Calculated properties

At the DFT-HSE06 level, tetragonal MnFe<sub>3</sub>Co<sub>3</sub>Pt (P4mm) (remark: not the ground state; doubtful: it relaxed to a cell whose proportions differ from the given one's by over 8%) shows a density of states within about 0.2 eV of the Fermi level of 0.312 states/eV per atom, a spin polarisation near the Fermi level of -35.59 % and a largest spin moment on one atom of 4.127 μB.
At the DFT (LDA) level, NaFeP (P4/nmm) (at 1.5 GPa) shows a calculated band gap of 0.0 eV.
At the LDA (VWN) level, LaP2 (Fm-3m) shows a density of states within about 0.2 eV of the Fermi level of 1.077 states/eV per atom and a mean Fermi velocity of 5.235 10⁵ m/s.
According to DFT-r2SCAN, Zr2NbW8 (C2/m) (at 6 GPa) has a lattice constant a of 16.43 Å, a lattice constant b of 3.191 Å, a lattice constant c of 7.217 Å, a density of 15.90 g/cm³, a mean distance to the nearest neighbour of 2.729 Å and a mean distance from the Zr site to its 14 nearest neighbours of 3.004 Å.